one Nb atom on free-standing monolayer 1T-TiS2 with two S vacancies, one in each face and as close as they can be was studied in rev-vdW-DF2 on r²SCAN+rVV10 geometries (remark: not checked against measurements; the empty opening is metastable; assumes that the spin changes freely), where its barrier to cross the sheet from its most stable binding site equals 1.02 eV. Vanadium (V, which isn't a vacancy) on La's site in hexagonal La2O3 (P-3m1) (charge 0, spin 1, about C3v symmetry, nucleus: V with 4 O at 1.91 to 1.97 Å, part of the defect and with the most spin) was studied in DFT-HSE06 (remark: transition-metal guests' couplings missed their lab check; the orbital term is left out, and may be large), where its isotropic part of the ⁵¹V A tensor equals -124 MHz and its axial anisotropy (A_∥ − A_iso)/2 of the ⁵¹V hyperfine tensor equals 50.0 MHz. the gas-phase silylation Ni(dmap)2 + SiH2Cl2 → Ni(SiHCl2)(dmap) + Hdmap (Hdmap: 1-dimethylamino-2-propanol, dmap: 1-dimethylamino-2-propoxide) was studied in transition-state theory with Eckart tunneling on PBE0-D3(BJ)//ωB97X-D3(BJ) (ωB97X-V for some structures) (remark: not checked against measurements; needs a change of spin, so may be far slower; another path, which needs no crossing of spins, may set the rate), where its log10(k_∞/cm³ molecule⁻¹ s⁻¹) at 100 °C on the triplet surface equals -20.3, its log10(k_∞/cm³ molecule⁻¹ s⁻¹) at 200 °C on the triplet surface equals -19.0, its log10(k_∞/cm³ molecule⁻¹ s⁻¹) at 300 °C on the triplet surface equals -18.3 and its log10(k_∞/cm³ molecule⁻¹ s⁻¹) at 400 °C on the triplet surface equals -17.7. Within r²SCAN+rVV10, a Ge atom (in Cl3Ge; bonded to 3 Cl, and to Si of the surface) of reacted GeCl4 (split into Cl3Ge (on Si) and Cl (on Si)) on OH/H-terminated Si(100)-(2×1) (one of each per dimer, all OH on the same side of the dimer row) (coverage 0.85 per nm²) (remark: the surface is metastable, as it has a lower form; includes a rearrangement of the slab; other products may be lower) is found to have a shortest Ge–Cl bond of 2.15 Å, a distance from Ge to its farthest bonded Cl neighbor of 2.19 Å, an adsorbate–substrate bond distance d(Ge–Si) of 2.40 Å and a z coordinate relative to the highest non-hydrogen atom of the slab without adsorbate of 0.8 Å. Within HSE06-D3(BJ)//r²SCAN+rVV10, the etch step (*C)3Si• + CH3F(g) → (*C)3SiF + CH3(g) (the dangling bond taking F from CH3F) on (0001) face of 4H-SiC with one hydrogen atom bonded to every surface silicon atom (0.98 nm² cell) (remark: on the hexagonally stacked one of this polytype's two terraces) is found to have a calculated electronic band gap of the thin slab prior to the step, with surface states included of 2.21 eV, an E_HOMO − E_vac of the slab before reaction of -5.63 eV, a pre-reaction lowest unoccupied energy level of the slab with respect to vacuum of -3.42 eV, a calculated thin-slab energy gap at the reaction saddle point, taking surface states into account of 0.99 eV, a calculated thin-slab E_gap incl. surface states after reaction and desorption of any volatile product of 3.42 eV and a vacuum-aligned highest occupied level of the product slab, free of gaseous products of -6.71 eV. wurtzite-type AlN with calcium substituted on 16.7% and titanium on 16.7% of the cation sites ((0001) film at +1% biaxial strain, one quasi-random Al32Ca8Ti8N48 cell, uniform polarization reversal through the layered hexagonal structure) was studied in r²SCAN+rVV10, where its mean anion–cation relative displacement equals 1.085 Å and its path-averaged effective charge of an anion equals -3.08 e. Within r²SCAN-D4/SMD//B3LYP-D4, OH⁻-induced splitting of Si(OH)F2-OSiH3 (SiO2 model cluster) at its Si–O bond under aqueous conditions (4 further explicit waters, etchant at 1 mol/L, associative path) (remark: this method missed its lab check) is found to have a Gibbs free energy barrier at 25 °C (largest rise from the reactants or any preceding minimum) of 53.1 kJ mol⁻¹ and a log₁₀(k_TST/s⁻¹) per bond (25 °C, [etchant] = 1 M) of 3.5. Within RPBE, In6/Ir(111) (lowest form found, unreacted with the surface) (remark: the same calculation in r2SCAN+rVV10 missed its lab check; a larger cell may hold a lower, longer shape) is found to have an energy released per atom when isolated adatoms aggregate into the cluster (positive if exothermic) of -0.02 eV, a dissociation energy for loss of one atom as an isolated adatom of -0.06 eV, a per-atom atomisation energy of the adsorbed cluster into gas-phase atoms, leaving the clean slab of 2.79 eV, a reaction energy for dissociation into adsorbed fragments of 4 and 2 atoms of -0.08 eV and a reaction energy for dissociation into adsorbed fragments of 3 and 3 atoms of -0.12 eV. a single Ni adatom at a triangular-microfacet step edge (B step) on the (111) face of Au was studied in transition-state theory on PBEsol with r²SCAN+rVV10's prefactor (remark: the same calculation in r2SCAN+rVV10 missed its lab check on barriers; the adatom is metastable, as it's lower once it enters or rearranges the surface; only a scale, as the barrier is under 3 kT), where its hop frequency per pathway on the terrace at 250 °C equals 9.3e+10 s⁻¹ and its hop frequency per pathway on the terrace at 400 °C equals 1.7e+11 s⁻¹. Within RPBE-D3//r²SCAN+rVV10, SiHMe3 adsorbed on Ge(100)-(2×1), with one OH and one H on each dimer, and every OH on the same side of the row (coverage 0.78 per nm², reacted: split into SiC3H10O (with OH from the surface, unbound) and H (on Ge), 1 Si-H bond opened) (remark: not checked against measurements; other products may be lower) is found to have a reactive adsorption energy relative to the gas-phase molecule (negative = exothermic) of -1.23 eV. diffusion of the pair of substitutional Sb and a vacancy on Si sites along the (103)[010] symmetric tilt grain boundary in C11b WSi2 was studied in RPBE (remark: not checked against measurements), where its migration barrier along [010] equals 1.60 eV, its migration barrier along [-301] equals 2.29 eV, its minimum migration barrier over directions, relative to the bulk value equals 0.62 eV and its migration barrier in the easiest direction minus the bulk's, plus the segregation energy equals -0.38 eV. Within harmonic transition-state theory on r²SCAN+rVV10//rev-vdW-DF2, the dissociation of adsorbed CpH into adsorbed Cp and H on Cu(111) (remark: the same calculation in rev-vdW-DF2 missed its lab check on barriers) is found to have a log10 of the forward rate coefficient in s⁻¹ at 200 °C of 8.6, a log10 of the forward rate coefficient in s⁻¹ at 300 °C of 9.4, a log10 of the forward rate coefficient in s⁻¹ at 400 °C of 10.0, a common logarithm of the rate constant of the back reaction in s⁻¹ per site, at 300 °C and unit coverages of 3.3 and a base-10 logarithm of the reactive sticking coefficient at 300 °C of 0.0. An ordered alloy formed by replacing 1 out of every 8 Ti atoms with Nb in TiN (titanium nitride) (Fm-3m) (neutral Ti7NbN8 cell of symmetry Fm-3m, in tension along [100], other stresses relaxed) was studied in DFT-r2SCAN, where its transverse strain perpendicular to the loading direction and to [010] at 13.6% tensile strain equals -1.9 %, its transverse strain perpendicular to the loading direction and to [010] at 15% tensile strain equals -2.2 % and its transverse strain perpendicular to the loading direction and to [010] at 17.5% tensile strain equals -2.5 %. Within r²SCAN with semicore states, an In atom (bonded to 6 O at 2.03 to 2.46 Å) in amorphous 1:2:1 indium-gallium-zinc oxide (defect-free, quenched sample 7) (remark: such values missed their lab check, which had only other elements; a learned potential made the glass) is found to have a ¹¹⁵In NQCC (C_Q) of -266 MHz. interstitial oxygen near the interfaces of a HfO2/SiO2 bilayer dielectric on Si(001) (0.9 Å into the amorphous HfO2 from interface 2, the first interface of SiO2 with HfO2, bonded to 1 Hf + 1 O + 1 Si at charge 0, bonded to 1 Hf + 2 Si at charge -2) was studied in DFT-HSE06 (remark: one site in one model; one charge is only metastable; includes a wider rearrangement of the stack; the defect moves or rebonds away from this site; not converged with the cell's size; its depth differs with its charge; this method missed its lab check), where its (-1/-2) charge transition level above the Si VBM equals -1.65 eV, its energy from the -1/-2 defect level up to the conduction band minimum of silicon equals 2.77 eV, its thermodynamic transition level ε(-1/-2) relative to the valence band maximum of amorphous SiO2 equals 1.86 eV, its thermodynamic transition level (-1/-2), energy below the conduction band minimum of amorphous SiO2 equals 5.62 eV, its thermodynamic transition level ε(-1/-2) relative to the valence band maximum of amorphous HfO2 equals 1.55 eV and its thermodynamic transition level (-1/-2), energy below the conduction band minimum of amorphous HfO2 equals 4.01 eV. An O atom (bonded to 1 In and 2 Ga; 4.00 Å from the defect) at an O vacancy (charge 0; the missing O was bonded to 3 In; nearest metals In at 1.9 Å, In at 1.9 Å, In at 2.3 Å, Zn at 3.5 Å and Zn at 3.5 Å) in amorphous In-Ga-Zn oxide (In:Ga:Zn = 3:1:2) was studied in HSE06 on r²SCAN geometries (remark: such values missed their lab check; a learned potential made the glass), where its ¹⁷O quadrupolar coupling constant C_Q equals 5.38 MHz. Within HISS + one-dimensional multiphonon theory with HSE06 coupling, the Be–Ca complex (Be_{Ga}–Ca_{Ga}) in hexagonal GaN (net spin 1 μB at charge +1 and 0 μB at charge 0) (remark: the carrier changes its orbital on the way; other routes probably dominate; such values missed their lab check badly, and real capture can be far faster) is found to have an electron capture cross-section σ_n at 300 K via direct multiphonon emission, defect charge q = +1 before capture of 6.1e-23 cm². Within HSE06 on r²SCAN geometries, substitutional C on the P site at the P core of a Lomer dislocation in GaP (gallium phosphide) (F-43m) (Burgers vector 1/2⟨110⟩, line along ⟨110⟩, glide plane (001), core structure: 5/7 ring, one defect per 15.4 Å of line) (remark: not checked against measurements; the crystal between the cell's cores is strongly sheared) is found to have a thermodynamically stable defect charge state at the core, midgap Fermi level of -1 e and a ground-state charge of the defect in bulk material away from the dislocation, E_F at the middle of the band gap of -1 e. Within HISS, N on O's site in bixbyite In2O3 (Ia-3) (net spin 1 μB at charge +2 and 0 μB at charge +1) (remark: one charge is never the lowest (negative U); such values missed their lab check) is found to have a vertical optical transition energy for electron ionization at q = +1 of 2.82 eV. Within r²SCAN+rVV10, Si/Ti-codoped HfO2 in the antipolar Pbca phase, 6.25 cation% Si and 6.25 cation% Ti (stress-free, one quasi-random Hf28Si2Ti2O64 cell) (remark: not checked against measurements; the polar phase is strongly distorted) is found to have a relative energy with respect to the ferroelectric Pca2_1 phase of 22.8 meV per formula unit. An O atom (bonded to 3 Ga; 2.77 Å from the defect) (the higher in coupling of 2 such) at an O vacancy holding one H (charge +1; as H on metal; the missing O was bonded to 2 Ga and 1 Zn; nearest metals Ga at 2.0 Å, Ga at 2.0 Å, Zn at 2.6 Å, Ga at 3.1 Å and Ga at 3.3 Å) in amorphous gallium-zinc oxide (5:1 Ga:Zn) was studied in LAK on r²SCAN geometries (remark: such values missed their lab check; a learned potential made the glass), where its ¹⁷O quadrupolar coupling constant C_Q equals 5.75 MHz. Within r²SCAN+rVV10//rev-vdW-DF2, chd adsorbed on Mo(110) precovered with 2.7 CH2CHCH2 per nm² (1.12 nm² cell, chd: 1,3-cyclohexadiene) (remark: the same calculation in rev-vdW-DF2 missed its lab check on clean surfaces) is found to have a ΔE_ads (negative for stable adsorption) of -1.99 eV and a weakening of adsorption relative to the clean surface (positive if weaker) of 1.06 eV. thermal ALD of Ni on Ni(111) from Ni(CO)4, then O3, then H2 (doses: 10 Pa for 2 s then 100 Pa for 10 s then 100 Pa for 10 s, with 5 s purges) was studied in a mean-field microkinetic model on rev-vdW-DF2 (worse than guessing on published processes) (remark: this model missed its lab check; may miss an oxide, with no Hubbard U; the model has no sink for the precursor's carbon, so any that stays limits growth; saturation is unsure, as dense layers rebuild the surface; unlimited, CVD-like growth from an endless supply of gas, with solid C favoured), where its net Ni atom uptake per ALD cycle at 300 °C equals 120000 atoms/nm² and its net Ni atom uptake per ALD cycle at 400 °C equals 160000 atoms/nm². Within r²SCAN on r²SCAN+rVV10 geometries, a freestanding (001)-oriented ZrO2 thin film 6 cation layers thick, cut from the ferroelectric orthorhombic Pca2_1 phase (polar axis c, 1×2 cell, with 1 × (O²⁻ added on the positive face and O²⁻ taken off on the negative face) per 53 Å² cell) (remark: not checked against measurements; it may have no barrier to the lower form; rough, as the bare film leaves this phase; only metastable) is found to have a surface charge-pair formation energy E_f with respect to the clean film (per pair, negative when favoured) of 2.810 eV. An O vacancy holding one H (charge 0; as H on metal; the missing O was bonded to 1 In, 1 Ga and 2 Zn; nearest metals Ga at 1.9 Å, Zn at 2.0 Å, Zn at 2.3 Å, In at 2.8 Å and Ga at 3.6 Å) in amorphous 1:3:6 indium-gallium-zinc oxide was studied in DFT-r2SCAN (remark: not checked against measurements; a learned potential made the glass; it may ionize in a larger cell; this form is never the stable one in HSE06), where its In, Ga and H hyperfine-induced ESR width (SD of the full spectrum about its centre) equals 601.1 mT, its standard deviation σ of the entire In, Ga and H hyperfine pattern in ESR after removing the nucleus with the largest contribution equals 8.7 mT and its spin-density participation ratio normalised to a cell of about 150 atoms equals 0.038. A surface Ni atom (bonded to 4 Si, and to 2 C of the adsorbate; 0.1 Å above the adsorbate-free surface's top heavy atom) beside intact adsorbed Ru(EtCp)2 on clean NiSi(010) slab (Miller indices referred to the Pnma cell with b shortest) (coverage 0.44 per nm²) was studied in PBEsol ΔSCF on r²SCAN+rVV10 geometries (remark: its lab check passed, but had no case like this; the thin slab distorts; the surface is metastable, as it has a lower form; partly dissociated, with a bond stretched by over 18%; its calibration, in a metal, may not carry over), where its BE(Ni 2p3/2) relative to the Fermi edge with single-line experimental calibration equals 852.95 eV. An In atom (bonded to 6 O; 3.72 Å from the defect) at an O vacancy holding one H (charge +1; as H on metal; the missing O was bonded to 2 In and 1 Ga; nearest metals Ga at 1.9 Å, In at 2.1 Å, In at 2.7 Å, In at 3.3 Å and In at 3.5 Å) in amorphous indium-gallium oxide (2:1 In:Ga) was studied in DFT-r2SCAN (remark: not checked against measurements; a learned potential made the glass; without the cell's charged background, about 0.2 eV higher per unit of positive charge; with the core hole its sign may differ), where its initial-state contribution to the In 1s binding energy shift from the average over In atoms in the defect-free film equals -0.17 eV and its initial-state chemical shift of the In 1s XPS binding energy from the same atom's defect-free value equals 0.08 eV. Within DD-PBE0 + transition-state theory with r²SCAN prefactors, interstitial Cl in amorphous In-Ga oxide (In:Ga = 1:5) (mean over sites) (remark: a learned potential made the glass; not checked against measurements; a lower hop is often missed; one hop doesn't show how mobile it is) is found to have a log10 of the Cl hopping rate in s⁻¹ over the lowest barrier, charge state -1, at 100 °C of -4.5, a log10 of the Cl hopping rate in s⁻¹ over the lowest barrier, charge state -1, at 250 °C of 0.5 and a log10 of the Cl hopping rate in s⁻¹ over the lowest barrier, charge state -1, at 400 °C of 3.3. a short-circuited Pt(111)/wurtzite AlN(0001)/Pt(111) capacitor (8 cation planes thick, fcc Pt strained to fit the film, single domain, with 1/3 F added for each outermost cation at its top interface) was studied in TASK on r²SCAN+rVV10 geometries (remark: not checked against measurements; an electrode reconstructed; an interface reacted), where its ferroelectric modulation of the two-interface mean electron barrier (P↑ minus P↓) equals -0.16 eV. An ordered monolayer of the alcohol C8H18O (R-OH → RO* + ½ H2, R = octyl) on bare (111)-oriented aluminum surface (4.15 molecules per nm², 2 per cell) was studied in rev-vdW-DF2 (remark: not checked against measurements; a thicker slab binds a little more weakly), where its ΔE_rxn per molecule (vs uncoated surface + gas, negative if favourable) equals -1.72 eV and its energy change per unit area on reaction of the gas with the uncoated surface (negative if energy is released) equals -7.1 eV/nm². the aqueous oxidation of the Ge-Si bond of Ge(OSiH3)2(SiH3)-SiH3 (a cluster model of SiGe under its native oxide) by H2O2 (3 further explicit waters, etchant at 1 mol/L, multistep oxidation) was studied in ωB97M-V/SMD//B3LYP-D4 (remark: this method missed its lab check; ωB97M-V's barriers for Ge and SiGe are far above those from measured etch rates), where its gas-phase electronic component of the free-energy barrier at 25 °C equals 14.1 kJ mol⁻¹, its continuum solvation contribution to ΔG‡ at 25 °C equals 15.6 kJ mol⁻¹, its zero-point correction to the Gibbs free energy barrier at 25 °C equals 0.8 kJ mol⁻¹, its thermal correction to ΔH‡ at 25 °C (ZPE not included) equals -1.1 kJ mol⁻¹ and its -TΔS term in the Gibbs free energy barrier at 25 °C equals 55.4 kJ mol⁻¹. Within G0W0@ωB97X-D3(BJ)//ωB97X-D3(BJ), gaseous Sb(SiH3)2 (name: bis(silyl)antimony) (remark: not checked against measurements) is found to have a binding energy of occupied level 7 counted down from the HOMO, degenerate levels counted once of 12.9 eV, a binding energy of occupied level 8 counted down from the HOMO, degenerate levels counted once of 15.6 eV, a binding energy of occupied level 9 counted down from the HOMO, degenerate levels counted once of 16.2 eV, a binding energy of occupied level 10 counted down from the HOMO, degenerate levels counted once of 17.7 eV, a binding energy of occupied level 11 counted down from the HOMO, degenerate levels counted once of 18.8 eV and a binding energy of occupied level 12 counted down from the HOMO, degenerate levels counted once of 19.0 eV.